Calculations on the bismuth gallium oxide BiGaO3 (space group No. 14) with r2SCAN+rVV10 yield a CBM effective mass of 1.15 mₑ.
Calculations on Mg3Se2Te (space group No. 9) with HSE yield a CBM effective mass of 0.20 mₑ.
Calculations on Na10AsPO8Te2 (space group No. 115) with GGA-PBEsol yield a CBM effective mass of 0.34 mₑ.
With r²SCAN, we obtain for K3Na3AsP2H3 (space group No. 146) a CBM effective mass of 0.29 mₑ.